* Pt2LaSrP2 (space group P-6m2): r2SCAN modulus of elasticity in shear 46 GPa, modulus of elasticity 121 GPa
* Nb4Ge2C (space group Fd-3m): r2SCAN modulus of elasticity in shear 91 GPa, modulus of elasticity 238 GPa